Simulation summary

* YNi4B (P6/mmm, no. 191): TPSS (remark: doubtful: it includes the strain energy of another functional's geometry) formation energy per atom -0.5 eV per atom
* ScInO3 (R-3, no. 148), neutral In antisite on the Sc site (In_Sc), 40-atom cell, μi = μi(pure element): SevenNet-l3i5 (machine-learned potential) formation energy 4.9 eV
* InTe (R3m), sheet, 1 layer: HSE electron affinity (EA) 3.5 eV
* ordered Cd0.8Hg0.2Te (I-4, no. 82): PET-MAD-S 1.6 (machine-learned potential) second-order elastic constant C44 14.69 GPa
* zinc-blende GaAs (F-43m), (110) surface, 8.0 Å film: r²SCAN calculated min. direct gap 1.653 eV [experiment: bulk GaAs (zincblende, F-43m): band gap 1.43 eV]
* Mg2Hg2ZnTe5 (Cm, no. 8), (010) surface plane, 4.5 Å thick film: r²SCAN electron affinity (EA) 3.3 eV
* NiSi2 (Fm-3m), (110) surface, 3.8 Å film: GGA-PBE work function Φ 4.5 eV [experiment: NiSi2 (Fm-3m): work function 5.03 eV]
* AuCuSb (Pmm2, no. 25), (010) surface plane, 14.7 Å thick film: WC DOS within ~0.2 eV of EF 0.331 states/eV per atom